First-principles data

## CHF3 on substrate-free graphene, non-dissociative adsorption, θ = 0.77 nm⁻²
r²SCAN+rVV10 results
adsorbate charge state from Bader charge analysis (net charge, electron gain negative): -0.02 e
work function change upon adsorption: 0.25 eV

## bulk ZnO (P63mc) in which silicon occupies 6.25% of the zinc positions (impurity density 2.6×10²¹ cm⁻³), periodically repeated neutral dopants, lattice constants fixed at the undoped r2SCAN values, no SOC
LAK on r²SCAN geometries results
remark: the same calculation in HSE06 missed its lab check
optical effective mass of electrons m*_opt: 0.728 m0
unscreened plasma frequency: 3.17 eV